Compound, Symmetry, System, Method, Remark, Result, experimental value
HfTiMo2N2, Pm, +6.75% shear strain between [001] and [010], MACE-MPA-0 (machine-learned potential), -, strain energy E_s 16.08 meV/atom; stress in shear 6.081 GPa, -
CoAl6, "R-3m, no. 166", -, DFT (PBEsol), -, "ρ_calc 3.506 g/cm³; average nearest-neighbour interatomic distance 2.647 Å; unit-cell edge length a 2.813 Å; c 45.79 Å; ⟨d_NN⟩ (Al site, 12-fold coordination) 2.793 Å", -
HfZr3Ni2Ge2Si2, "Cm, no. 8", -3% biaxial strain in the (010) plane, DFT (PBEsol), "doubtful: the average over energy may be far from the value at the Fermi level itself, and can even change the other way", mean density of states in a window of roughly ±0.2 eV centred on E_F 0.503 states/eV per atom, -
Ni3AgSn2Sb, Cm, -, PBEsol+DMFT, -, maximum long-time d-shell magnetic moment in the paramagnetic phase 0.057 μ_B; highest instantaneous on-site magnetic moment of the d electrons 0.955 μ_B; mass enhancement factor 1.212, -
MgBeZn2O4, "I-42m, no. 121", -, MACE-MPA-0 (machine-learned potential), -, volume 10.8 A^3/atom, -
8H-SiC, P63mc, -, TASK, -, calculated electronic band gap 2.43 eV, "band gap 2.86 eV (8H, indirect, exciton gap)"
MoIr2, "P6/mmm, no. 191", -, TPSS, -, mean density of states in a window of roughly ±0.2 eV centred on E_F 0.960 states/eV per atom; mean magnitude of the group velocity on the Fermi surface 5.176 10⁵ m/s, -
Pb2SSe, R3m, -, r2SCAN+rVV10, -, incompressibility 37 GPa, -
Al2PbZrO6, "R3, no. 146", -, DFT (PBEsol), -, strong-absorption onset (α = 10 μm⁻¹) 3.569 eV; optical reflectance for 589 nm light 17.59 %; RI at 589 nm 2.445; 589 nm extinction coefficient 0.000; RI at 193 nm 2.635; 193 nm extinction coefficient 1.682, -
ZnPo, P63mc, -, GAM, -, Voigt–Reuss–Hill shear modulus 14.92 GPa; polycrystalline Young's modulus (Hill) 38.02 GPa; energy difference ΔE with respect to the zincblende phase 9.60 meV/atom; polycrystalline Poisson's ratio ν (Hill average) 0.274; polycrystalline longitudinal sound velocity 2.753 km/s; S-wave velocity of the polycrystalline material 1.536 km/s, -
C10H12N4O5Te, "P1, no. 1", -, mBJ, doubtful, m_e* 5.33 mₑ, -
YScTe, "P4/nmm, no. 129", -, PET-MAD-S 1.6 (machine-learned potential), -, c44 33.32 GPa; polycrystalline Poisson's ratio ν (Hill average) 0.344; polycrystalline longitudinal sound velocity 4.154 km/s; S-wave velocity of the polycrystalline material 2.027 km/s; Debye temperature derived from elastic moduli 231.3 K, -
Ti3CoPd2Ge3, "Amm2, no. 38", +1% biaxial strain in the (001) plane, DFT (r2SCAN), -, longest center-to-vertex distance in the Ti coordination polyhedron 3.437 Å; relative change in the (001) interplanar spacing -0.968 %, -
Pd3Co2In2, "C2/m, no. 12", -1.5% biaxial strain in the (100) plane, MVS, "doubtful: the average over energy may be far from the value at the Fermi level itself, and can even change the other way", mean density of states in a window of roughly ±0.2 eV centred on E_F 0.756 states/eV per atom, -
Y8Pd, "P-62m, no. 189", -, PBEsol+SOC, -, mean density of states in a window of roughly ±0.2 eV centred on E_F 1.276 states/eV per atom, -
Nb2Cu3Ti, "P63/mmc, no. 194", -, MACE-MPA-0 (machine-learned potential), -, lowest q = 0 optical phonon frequency ν_opt (minus sign if imaginary) 73.78 cm-1, -